{"compound": "gas-phase dissociative electron attachment e⁻ + EtNH2 → CH3CHNH2⁻ + H", "system": "parent molecule: ethylamine", "method": "B2GP-PLYP-D3(BJ)//ωB97X-D3(BJ)", "remark": "not checked against measurements", "thermochemical threshold at 0 K [eV]": 4.32}
{"compound": "bond scission of adsorbed Al(C2H5)I2 that gives AlI2* and C2H5* on the Al-terminated (110) surface of Al3Ta", "method": "optB88-vdW//rev-vdW-DF2", "remark": "this method puts whole depositions too far uphill", "reaction energy relative to isolated adsorbed species, without coadsorbate interactions [eV]": 0.44}
{"compound": "aqueous equilibrium [Ce(H2O)9]⁴⁺ + C3H2O4²⁻ ⇌ [Ce(C3H3O4)(OH)(H2O)6]²⁺ + 2 H2O", "system": "ligand, in any protonation state: malonate", "method": "LC-ωPBE-D3(BJ)/SMD//B3LYP-D4 with no outer waters", "remark": "the same calculation in ωB97M-V/SMD missed its lab check; the method's mean absolute error on like measurements is 8.8 log units", "log10 of the association constant at 25 °C": 30.3}
{"compound": "RuAl", "space_group": "Pm-3m", "system": "Sc on Al's site at the antiphase boundary on (110), with a shift of 1/2[1-11], after sliding sideways from the ideal structure", "method": "RPBE on r2SCAN geometries", "remark": "not checked against measurements", "E_seg at the site nearest the fault plane, negative for binding [eV]": -0.296}
{"compound": "Al diffusion along the coincidence interface of Cu(111) with Ta-terminated WC-type TaN(0001)", "system": "periodic interface cell with 4:3 surface cells, 30° between the lattices, TaN strain -0.6% × -0.6%", "method": "RPBE", "remark": "the same calculation in r2SCAN missed its lab check; an idealized interface", "Q = E_f + E_m along [-101] (E_f = 0 if no defect must form) [eV]": 0.88, "Q = E_f + E_m along [1-21] (E_f = 0 if no defect must form) [eV]": 0.88}
{"compound": "amorphous In-Ga-Zn oxide (In:Ga:Zn = 1:3:2)", "system": "O atom (bonded to 1 In, 1 Ga and 1 Zn; 3.15 Å from the defect) at interstitial H (charge -1; as a hydroxyl; nearest metals Ga at 2.4 Å, In at 2.7 Å, In at 2.8 Å, Ga at 3.1 Å and Zn at 3.4 Å)", "method": "LAK on r2SCAN geometries", "remark": "such values missed their lab check; a learned potential made the glass; metals trap two of the electrons, and in HSE06 such forms are almost never as stable as charge +1", "C_Q(¹⁷O) [MHz]": 5.71}
{"compound": "gas-phase dissociative ionization e⁻ + SiF2(NEt2) → SiF(NEt2) + F⁺ + 2 e⁻", "method": "B2GP-PLYP-D3(BJ)//ωB97X-D3(BJ)", "remark": "not checked against measurements", "thermochemical threshold at 0 K [eV]": 21.86}
{"compound": "gas-phase reaction Co(CO)2(NO)(PH3) → Co(CO)2(NO) + PH3", "method": "ωB97M(2)//PBE0-D3(BJ)", "remark": "this method missed its lab check; the functionals disagree widely; far from the other functionals", "enthalpy of bond dissociation at 298 K [kJ mol⁻¹]": 231.9}
{"compound": "polar orthorhombic (Pca21) Hf0.5Zr0.5O2 with V on 12.5% of the cation sites and N on 6.25% of the anion sites", "system": "stress-free, one quasi-random Hf14Zr14V4O60N4 cell", "method": "HSE", "remark": "the polar phase is strongly distorted", "orientationally averaged static dielectric constant, clamped cell": 27.7, "κ along the long axis a (static, fixed strain)": 20.5, "κ along b (static, fixed strain)": 30.2, "low-frequency dielectric constant along [001], the polar axis, at constant strain": 32.5}
{"compound": "free-standing (110) film of 3 cation layers cut from zinc blende (F-43m) ZnO", "system": "4.5 x 4.5 x 4.5 Å reference cell for hkl, uncovered surfaces", "method": "one-shot HSE06 on r2SCAN+rVV10 orbitals and geometries", "remark": "not checked against measurements; the k-mesh can miss a band edge", "electron affinity (EA) based on the bulk conduction band edge, averaged over the top and bottom surfaces [eV]": 4.57}
{"compound": "CH3 on Ru(0001) precovered with 1.3 ethylbenzene molecules per nm²", "system": "1.59 nm² cell, PhEt: ethylbenzene", "method": "RPBE//rev-vdW-DF2", "remark": "the same calculation in rev-vdW-DF2 missed its lab check on clean surfaces", "chemisorption or physisorption energy (negative if bound) [eV]": -1.60}
{"compound": "F on O's site in amorphous InGaZnO4 (cooled at 270 K/ps)", "system": "at an O site originally bonded to Ga at 1.82 Å, In at 2.14 Å, In at 2.32 Å", "method": "HSE", "remark": "a learned potential made the glass; not checked against measurements; one site in one model", "O vacancy filling energy relative to ½F2 (q = 0 empty, q = +1 filled, E_F at the CBM, negative if exothermic) [eV]": -4.08, "O vacancy filling energy relative to ½F2 (q = +2 empty, q = +1 filled, E_F at the CBM, negative if exothermic) [eV]": -3.98}
{"compound": "bare (110) face of tungsten", "system": "reaction Mo(NtBu)2(NMe2)2 → Mo(NtBu)2(NMe2)* + NMe2* (Mo(NtBu)2(NMe2)2 = bis(tert-butylimido)bis(dimethylamido)molybdenum) at a full inhibitor layer of bis(dimethylamino)dimethylsilane (bound by SiMe2(NMe2)2 → SiC4H12N* + C2H6N*; 1.3 per nm²), 1.48 nm² supercell", "method": "r2SCAN+rVV10", "remark": "not checked against measurements; the inhibitors move aside, over an unknown barrier", "transition-state energy referenced to the reactants at infinite separation [eV]": 2.42, "activation barrier relative to the adsorbed state [eV]": 3.20, "E_TS(inhibited) − E_TS(uninhibited), each at its best site [eV]": 7.86}
{"compound": "H3O⁺-assisted cleavage of the Si–O bond by H3PO4 in water for the Si(OH)3-OSiH3 cluster model of SiO2", "system": "3 additional explicit water molecules, 1 M preassociated etchant, associative pathway", "method": "r2SCAN-D4/SMD//B3LYP-D4", "remark": "this method missed its lab check", "G(product complex) − G(separated reactants) at 25 °C [kJ mol⁻¹]": 22.7}
{"compound": "H3O⁺-mediated Si–C bond hydrolysis in Si(OH)3–CH3 (low-k SiCOH cluster model) in aqueous solution", "system": "with 3 extra water molecules treated explicitly, 1 mol L⁻¹ etchant, via a dissociative pathway", "method": "ωB97M-V/SMD//B3LYP-D4", "remark": "this method missed its lab check; no saddle was found, so a constrained structure stands in for it; probably too high, as the hydronium must stay beside the bond", "Gibbs free energy of TS2 (Si–O bond formation) relative to the separated reactants at 25 °C [kJ mol⁻¹]": 143.5}
{"compound": "boron-doped wurtzite GaN (16.7% of cation sites)", "system": "film orientation (0001), -2% biaxial strain, single quasi-random Ga40B8N48 supercell, mono-domain", "method": "GGA-PBEsol", "remark": "the same calculation in r2SCAN+rVV10 missed its lab check", "d33,f (clamped film, out-of-plane) [pm/V]": -0.38}